## monoclinic HfO2(001) after amination, with 3.8 bridging NH2 and 3.8 bridging OH per nm², etch step *Hf + *NH2 + HI(g) → *Hf-I + NH3(g) (HI turning NH2 into NH3), 1.06 nm² cell
HSE06-D3(BJ)//r2SCAN+rVV10 results
remark: not checked against measurements; the surface is metastable, as it has a lower form
reaction energy from the separated reactants to the separated products: -0.43 eV
ΔE (separated reactants → separated products, best site): -0.59 eV
reaction energy from the separated reactants to the adsorbed products, before desorption: -1.61 eV